Simulation summary

monoclinic hafnium(IV) oxide (space group P2_1/c), Ta interstitial (Ta_i), charge 0, spin 1/2, about C1 symmetry, nucleus: Hf with 7 O at 2.04 to 2.26 Å, 3.78 Å from the atom with the most spin by PBEsol on HSE06 geometries (remark: hardly checked against measurements for such a metal; the orbital term is left out, and may be large; the isotropic part lacks core polarization) → isotropic ¹⁷⁷Hf hyperfine coupling a 9.51 MHz, axial ¹⁷⁷Hf hyperfine coupling b (A∥ = a + 2b) 0.38 MHz